Calculated properties

Within r2SCAN molecular dynamics, one impact of a neutral 25 eV Ne atom on single-layer MoS2 nanosheet (incident along the normal, aimed at a point 0.1 Å from the highest Mo atom, on a line that passes 1.77 Å from S at the top and 1.80 Å from S at the top, slab at 0 K) (remark: not checked against measurements; a longer run might end differently; one trajectory, not a mean) is found to have a final number of broken substrate bonds of 0.00.
Within r2SCAN molecular dynamics, one impact of a neutral 25 eV Kr atom on reconstructed F-terminated amorphous SiO2 (0 K slab, normal-incidence trajectory whose line lies 0.56 Å from F 1.4 Å under the top and 0.92 Å from Si 2.3 Å under the top) (remark: not checked against measurements; the slab is thin for this impact; one trajectory, not a mean; a learned potential made the glass) is found to have a post-relaxation number of broken bonds between the remaining slab atoms of 1 and a number of new slab bonds among the atoms that stay, after relaxing of 2.